Relaxed structures from a DFT study of atomic O adsorbed on Rh(100)

They can include metastable forms and reference structures, such as a clean host or a free molecule. Learned potentials proposed many of the starting structures, and made any amorphous part.

A slab (ORh80), relaxed in rev-vdW-DF2 with the first 48 atoms held:
81
Lattice="10.7803 0 0 0 10.7803 0 0 0 22.5" pbc="T T F"
Rh 0 0 6
Rh 2.695 0 6
Rh 5.39 0 6
Rh 8.085 0 6
Rh 0 2.695 6
Rh 2.695 2.695 6
Rh 5.39 2.695 6
Rh 8.085 2.695 6
Rh 0 5.39 6
Rh 2.695 5.39 6
Rh 5.39 5.39 6
Rh 8.085 5.39 6
Rh 0 8.085 6
Rh 2.695 8.085 6
Rh 5.39 8.085 6
Rh 8.085 8.085 6
Rh 1.347 1.347 7.906
Rh 4.043 1.347 7.906
Rh 6.738 1.347 7.906
Rh 9.433 1.347 7.906
Rh 1.347 4.043 7.906
Rh 4.043 4.043 7.906
Rh 6.738 4.043 7.906
Rh 9.433 4.043 7.906
Rh 1.347 6.738 7.906
Rh 4.043 6.738 7.906
Rh 6.738 6.738 7.906
Rh 9.433 6.738 7.906
Rh 1.347 9.433 7.906
Rh 4.043 9.433 7.906
Rh 6.738 9.433 7.906
Rh 9.433 9.433 7.906
Rh 0 0 9.811
Rh 2.695 0 9.811
Rh 5.39 0 9.811
Rh 8.085 0 9.811
Rh 0 2.695 9.811
Rh 2.695 2.695 9.811
Rh 5.39 2.695 9.811
Rh 8.085 2.695 9.811
Rh 0 5.39 9.811
Rh 2.695 5.39 9.811
Rh 5.39 5.39 9.811
Rh 8.085 5.39 9.811
Rh 0 8.085 9.811
Rh 2.695 8.085 9.811
Rh 5.39 8.085 9.811
Rh 8.085 8.085 9.811
Rh 1.347 1.346 11.733
Rh 6.737 1.333 11.723
Rh 4.053 1.358 11.746
Rh 9.422 1.358 11.746
Rh 1.347 4.042 11.736
Rh 4.028 4.042 11.723
Rh 6.737 4.042 11.684
Rh 9.447 4.042 11.723
Rh 1.347 6.739 11.733
Rh 4.053 6.727 11.746
Rh 9.422 6.727 11.747
Rh 6.737 6.751 11.723
Rh 1.347 9.432 11.728
Rh 4.041 9.433 11.733
Rh 6.737 9.433 11.736
Rh 9.434 9.433 11.733
Rh 0.002 2.691 13.554
Rh 2.693 2.691 13.554
Rh 5.396 2.703 13.595
Rh 8.076 2.702 13.597
Rh 0.001 5.392 13.554
Rh 2.693 5.392 13.554
Rh 5.397 5.381 13.597
Rh 8.077 5.381 13.598
Rh 0 8.085 13.556
Rh 2.694 8.086 13.556
Rh 5.387 8.087 13.554
Rh 8.087 8.087 13.554
Rh 0 10.779 13.556
Rh 2.693 10.779 13.556
Rh 5.386 10.778 13.554
Rh 8.087 10.778 13.554
O 6.739 4.043 14.58

A slab (ORh80), relaxed in rev-vdW-DF2 with the first 48 atoms held:
81
Lattice="10.7803 0 0 0 10.7803 0 0 0 22.5" pbc="T T F"
Rh 0 0 6
Rh 2.695 0 6
Rh 5.39 0 6
Rh 8.085 0 6
Rh 0 2.695 6
Rh 2.695 2.695 6
Rh 5.39 2.695 6
Rh 8.085 2.695 6
Rh 0 5.39 6
Rh 2.695 5.39 6
Rh 5.39 5.39 6
Rh 8.085 5.39 6
Rh 0 8.085 6
Rh 2.695 8.085 6
Rh 5.39 8.085 6
Rh 8.085 8.085 6
Rh 1.347 1.347 7.906
Rh 4.043 1.347 7.906
Rh 6.738 1.347 7.906
Rh 9.433 1.347 7.906
Rh 1.347 4.043 7.906
Rh 4.043 4.043 7.906
Rh 6.738 4.043 7.906
Rh 9.433 4.043 7.906
Rh 1.347 6.738 7.906
Rh 4.043 6.738 7.906
Rh 6.738 6.738 7.906
Rh 9.433 6.738 7.906
Rh 1.347 9.433 7.906
Rh 4.043 9.433 7.906
Rh 6.738 9.433 7.906
Rh 9.433 9.433 7.906
Rh 0 0 9.811
Rh 2.695 0 9.811
Rh 5.39 0 9.811
Rh 8.085 0 9.811
Rh 0 2.695 9.811
Rh 2.695 2.695 9.811
Rh 5.39 2.695 9.811
Rh 8.085 2.695 9.811
Rh 0 5.39 9.811
Rh 2.695 5.39 9.811
Rh 5.39 5.39 9.811
Rh 8.085 5.39 9.811
Rh 0 8.085 9.811
Rh 2.695 8.085 9.811
Rh 5.39 8.085 9.811
Rh 8.085 8.085 9.811
Rh 6.752 1.335 11.75
Rh 9.418 1.335 11.75
Rh 1.342 1.354 11.72
Rh 4.048 1.354 11.72
Rh 1.345 4.043 11.725
Rh 4.045 4.043 11.725
Rh 6.739 4.043 11.734
Rh 9.432 4.043 11.734
Rh 1.342 6.732 11.72
Rh 4.048 6.732 11.72
Rh 6.752 6.75 11.75
Rh 9.418 6.75 11.75
Rh 1.349 9.433 11.72
Rh 4.042 9.433 11.72
Rh 6.729 9.433 11.74
Rh 9.441 9.433 11.74
Rh 2.695 -0.001 13.547
Rh 2.695 2.692 13.548
Rh 2.695 5.393 13.548
Rh 2.695 8.086 13.547
Rh 0.04 0.008 13.55
Rh 5.35 0.008 13.55
Rh 0.006 2.698 13.554
Rh 5.384 2.698 13.554
Rh 8.085 2.7 13.556
Rh 0.006 5.387 13.554
Rh 5.384 5.387 13.554
Rh 8.085 5.386 13.556
Rh 0.04 8.077 13.55
Rh 5.35 8.077 13.55
Rh 8.085 0.072 13.677
Rh 8.085 8.013 13.677
O 8.085 9.433 14.916
